When Ag2GaBSSe3 (P1) ((001) in-plane biaxial strain of +1%) is calculated with r²SCAN, the static dielectric constant is 10.7.
When Rb2NaRhI2Br4 (C2/m) is calculated with LDA, the static dielectric constant is 7.6.
When LiCuSc2Se4 (I-42m) is calculated with r²SCAN, the static dielectric constant is 9.0.
We ran GGA-PBEsol on CuAg2C3N3S3 (Cm) ((001) in-plane biaxial strain of +1.2%) and found that its static dielectric constant is 5.9.